Zr_i in amorphous Ni60Nb40, initially placed in the largest voids and relaxed, averaged over sites by PBEsol on r²SCAN geometries (remark: not checked against measurements; a learned potential made the glass; other atoms move most in some hops) -> E_sol at the saddle point of the easiest hop, referenced to bulk Zr 2.40 eV
Os2Al3 in I4/mmm, #139, freestanding (110) thin film (t = 1.32 nm), number of atomic layers: 6, T: 300 K, transport axis: [1-1-1] by DFT (r2SCAN) (remark: not checked against measurements) -> Sharvin conductance per unit width 7.38 G₀/nm, area-normalized ballistic conductance 0.434 ×10¹⁵ S/m², ballistic conductance per area normalized to the bulk value 1.45, (σ/τ)/(σ/τ)_bulk at equal constant τ 1.03
Zr in P63/mmc, Ti on Zr's site at the prismatic ⟨a⟩ edge dislocation, Burgers vector 1/3⟨11-20⟩, line along [0001], glide plane (1-100), one defect per 10.2 Å of line by DFT (PBEsol) -> bulk value of the shortest Ti bond length 3.10 Å, Löwdin partial charge of Ti in bulk material 0.42 e
the reaction AlI3* → AlI2* + I* on Al/Ir-terminated IrAl(110) precovered with 9.8 F per nm², 1.02 nm² cell by rev-vdW-DF2 (remark: this method missed its lab check on clean surfaces' barriers; the layer has a lower arrangement that the search missed; the barrier may be too high, as the path starts above the reactants' lowest state; the saddle has no imaginary mode on a rigid slab; the surface itself rearranges; the layer rearranges into a higher form than its reference, and a lower one may exist; the search may have missed a lower arrangement of the layer; may include a further rebuilding of the surface; the clean surface's value is doubtful) -> change in apparent activation energy relative to the clean surface, both measured from the gas phase 0.21 eV